crystal & space group & functional & remark & net magnetization [Bohr magnetons per atom] \\
\hline
neptunium tetrafluoride (NpF4) & Pm-3m & DFT (r2SCAN) & the magnetic order is undecided & 0.20 \\
PbF3 & R-3m & r²SCAN+rVV10 & - & 0.00 \\
Co4Sb2O7 & P3m1 & r²SCAN+U & - & 0.00 \\
Ca2ZnN2 & I4/mmm & hybrid DFT (HSE06) & - & 0.00 \\
ZrCoP & Pnma & DFT (PBE) & - & 0.00 \\
Ag9FeO10 & C2/m & r²SCAN+U & - & 0.00 \\
La5Ru2Sn & I4/mcm & DFT (PBE) & - & 0.00 \\
Co6Ge & C2/m & DFT (r2SCAN) & - & 1.55 \\
Rb2Hg3Se4 & Ibam & DFT (PBE) & - & 0.00 \\
PtAl2Te4 & I4/m & DFT (r2SCAN) & - & 0.00 \\
Na4Fe2SiAs4 & I-42m & DFT (r2SCAN) & - & 0.00 \\
PbPdF4 & I4/mcm & DFT (PBE) & - & 0.00 \\
CaGe2F6 & C2/c & DFT (PBE) & - & 0.00 \\
Hg2ScBr5 & C2/m & r²SCAN+rVV10 & - & 0.00 \\
CrMoOF4 & P-1 & r²SCAN+U & - & 0.00 \\
FeAl3O6 & R3 & r²SCAN+U & the magnetic order is undecided & 0.50 \\